First-principles data

We ran the RPA on formation and cohesion (on PBEsol's orbitals) on hexagonal YAuGe (space group #186) and found that its formation energy by the RPA is -0.89 eV per atom and its cohesive energy by the RPA is 4.53 eV per atom.
We ran the RPA on formation and cohesion (on PBEsol's orbitals) on orthorhombic SrPtIn4 (space group #63) (remark: from fcc In) and found that its formation energy by the RPA is -0.54 eV per atom.